Calculated properties

HfZrCN in P4/mmm, neutral N vacancy, 32-atom cell, from the pure elements by DFT (PBE) (remark: doubtful: it includes the strain energy of another functional's geometry) => defect formation energy 4.00 eV
C$_{2}$GePb in P$\bar{4}$m2, no. 115, neutral Pb vacancy, 32-site supercell, all Δμ = 0 relative to the elemental phases by DFT (PBE) (remark: doubtful: it includes the strain energy of another functional's geometry) => defect formation energy 3.32 eV
AlCuSSe in Cm, no. 8, neutral Se-on-S antisite, biaxially strained by -2.25% in the (11$\bar{2}$0) plane (ordered-cell indices), supercell of 36 atoms, chemical potentials of the pure elements by PET-MAD-S 1.6 (machine-learned potential) => defect formation energy 0.55 eV
HfO$_{8}$Zr$_{3}$ in I$\bar{4}$2m, no. 121, neutral Zr self-interstitial, 24-site supercell, all Δμ = 0 relative to the elemental phases by SevenNet-0+D3(BJ) (machine-learned potential) => defect formation energy 3.84 eV
KBiF6 (potassium hexafluorobismuthate(V)) in Ia-3, neutral vacancy on the potassium sublattice (V_K), supercell size: 32 atoms, reference: pure elements by PBE+D3(BJ) (remark: doubtful: it includes the strain energy of another functional's geometry) => defect formation energy 8.10 eV
Al$_{2}$CaSi$_{2}$ in P$\bar{3}$m1, no. 164, neutral Ca vacancy, +1% biaxial (0001) strain, 30-atom supercell, elemental reference states by DFT (PBE) => defect formation energy 3.36 eV
zinc-blende BeSe in F-43m, neutral H interstitial, 54-atom cell, Se-rich by DFT (r2SCAN) (remark: doubtful: it includes the strain energy of another functional's geometry) => defect formation energy 2.76 eV
AlInO$_{6}$Sc$_{2}$ in R3, no. 146, neutral Al vacancy, 40-site supercell, all Δμ = 0 relative to the elemental phases by DFT (r2SCAN) => defect formation energy 13.16 eV
Al$_{8}$Co$_{3}$ in C2/m, no. 12, neutral Al vacancy (site 4 of 4), 33-atom host supercell, Co-rich regime by DFT (r2SCAN) (remark: doubtful: it includes the strain energy of another functional's geometry) => defect formation energy -0.06 eV
HfSSe$_{3}$Sn in P3m1, no. 156, neutral Se vacancy (site 2 of 3), 24-site supercell, all Δμ = 0 relative to the elemental phases by r²SCAN+D3(BJ) => defect formation energy 1.73 eV
CHfNTi in P4/mmm, no. 123, neutral Ti vacancy, 32-site supercell, all Δμ = 0 relative to the elemental phases by PET-OMAD-S (machine-learned potential) => defect formation energy 4.85 eV
SrTiO3 in Pm, neutral O interstitial, 30-atom cell, from the pure elements by DFT (PBEsol) => defect formation energy 1.33 eV
Ge$_{3}$N$_{8}$Si$_{3}$ in P$\bar{6}$, no. 174, neutral Si vacancy, 28-site supercell, all Δμ = 0 relative to the elemental phases by PET-OMat-S+D3(BJ) (machine-learned potential) => defect formation energy 11.59 eV
AlGaPSb in P3m1, no. 156, neutral P-on-Ga antisite, 36-site supercell, all Δμ = 0 relative to the elemental phases by DFT (LDA) (remark: doubtful: it includes the strain energy of another functional's geometry) => defect formation energy 1.97 eV
Fe$_{3}$Ni$_{2}$ in C2/m, no. 12, neutral interstitial O atom, 30-atom host supercell, Ni-rich regime by DFT (PBE) => defect formation energy -0.55 eV
Ga$_{4}$Se$_{3}$Te in P3m1, no. 156, neutral Se vacancy (site 2 of 3), 32-site supercell, all Δμ = 0 relative to the elemental phases by PET-OMAD-S+D3(BJ) (machine-learned potential) => defect formation energy 2.97 eV
Al$_{10}$Ni$_{3}$Rh$_{2}$ in P4/mmm, no. 123, neutral Ni-on-Al antisite (next to 6 Al and 4 Ni), 30-site supercell, all Δμ = 0 relative to the elemental phases by DFT (PBEsol) => defect formation energy 0.46 eV
AsIn$_{2}$P in R3m, no. 160, neutral P-on-As antisite, 28-site supercell, all Δμ = 0 relative to the elemental phases by DFT (LDA) (remark: doubtful: it includes the strain energy of another functional's geometry) => defect formation energy 0.10 eV
Ga$_{8}$SSe$_{7}$ in P1, no. 1, neutral Ga vacancy (site 7 of 8), 32-site supercell, all Δμ = 0 relative to the elemental phases by PBE+D3(BJ) => defect formation energy 2.29 eV
Nb$_{3}$S$_{8}$Sn in Imm2, no. 44, neutral S vacancy (site 3 of 4), 24-site supercell, all Δμ = 0 relative to the elemental phases by DFT (PBE) (remark: doubtful: it includes the strain energy of another functional's geometry) => defect formation energy 2.12 eV
Al$_{2}$Ga$_{3}$P$_{5}$ in Cm, no. 8, neutral Ga-on-Al antisite (site 1 of 2), 30-site supercell, all Δμ = 0 relative to the elemental phases by PET-OMat-S (machine-learned potential) => defect formation energy 0.42 eV
Co4NiSi10 in P-1, neutral Si vacancy (site 5 of 5), 30-atom cell, from the pure elements by DFT (r2SCAN) (remark: doubtful: it includes the strain energy of another functional's geometry) => defect formation energy 2.53 eV
ThOSe in P4/nmm, neutral O vacancy, 24-atom cell, from the pure elements by DFT (r2SCAN) => defect formation energy 6.43 eV
C54 titanium disilicide in Fddd, no. 70, neutral Si vacancy, 36-atom supercell at -3% equibiaxial strain parallel to (010), Si-rich growth conditions by SevenNet-l3i5 (machine-learned potential) => defect formation energy 1.63 eV